Computed values

Compound, Symmetry, Case, Theory, Result, lab value
BiScO₃, "Cc, no. 9", -, r²SCAN, calculated minimum vertical band gap 3.206 eV, -
In3AsS3, Cm, -1.5% biaxial strain in the (010) plane, HSE, calculated minimum vertical band gap 1.438 eV; strain energy per atom 2.821 meV/atom; average in-plane stress (tensile positive) -1.026 GPa, -
NbTl₂O₃F, "I4mm, no. 107", -, GGA-PBEsol, calculated minimum vertical band gap 2.360 eV, -
Ga₂ZnCu₂S₅, "Cm, no. 8", at the lattice parameters of Cu₂ZnIn₂S₅, r²SCAN, calculated minimum vertical band gap 0.406 eV, -
α-niobium dioxide, -, +2.4% shear deformation between [001] and [110], HSE, calculated minimum vertical band gap 1.603 eV; strain energy per atom 1.999 meV/atom; shear stress τ 2.273 GPa, -
TaLaMg₂O₆, "R-3, no. 148", "uniaxial [11-20] strain of +3%, laterally clamped", HSE, "calculated minimum vertical band gap 5.711 eV; strain energy per atom 9.443 meV/atom; uniaxial stress (+ tensile, − compressive) 8.050 GPa", -
Ga₂InAlCu₂Ag₂Se₄Te₄, "C2, no. 5", "+2% biaxial strain in (100), no Poisson relaxation", r²SCAN, calculated minimum vertical band gap 0.525 eV, -
AlInPSb, "P222₁, no. 17", -, PBE0-1/3, calculated minimum vertical band gap 1.997 eV, -
Li2ZnGeSe4, Pmn21, -, evGW0@r2SCAN, calculated minimum vertical band gap 3.086 eV, "Li2ZnGeSe4 (monoclinic, Pc): band gap = 2.5 eV (approximate value)"
wurtz-stannite GaCd₂AgS₄, -, biaxially strained by -3% in the (001) plane, PBEsol+D3(BJ), calculated minimum vertical band gap 0.917 eV, "unstrained GaCd2AgS4 (orthorhombic, Pmn21): optical gap = 2.15 eV (300 K)"
Au₂AgK₂FrSb₂, "C2/m, no. 12", -, r2SCAN0, calculated minimum vertical band gap 2.168 eV; median optical excitation energy 4.336 eV, -
SnSbF₅, "P1, no. 1", at the lattice parameters of GeSbF₅, rev-vdW-DF2, calculated minimum vertical band gap 4.066 eV, -